silicon (100) surface, 2×1 dimer reconstruction, with one hydrogen atom on each dimer atom, Si3H8 adsorbed, cell footprint 1.18 nm², gas pressure set to 10 Pa; transition-state theory on HSE06-D3(BJ)//r²SCAN+rVV10 (remark: not checked against measurements); log10 of the equilibrium fractional coverage by the intact molecule, ignoring reactions (250 °C): -7.2
bare Ru(0001), (diisopropylamino)silane adsorbed on a full inhibitor layer of butanethiol (bound by BuSH → C4H9S* + ½ H2; 5.7 per nm²), less one molecule per cell,, 1.57 nm² cell, gas at 10 Pa; transition-state theory on optB88-vdW//r²SCAN+rVV10 (remark: not checked against measurements; with estimated vibrations); log10 of the equilibrium fractional coverage by the intact molecule, ignoring reactions (250 °C): -7.2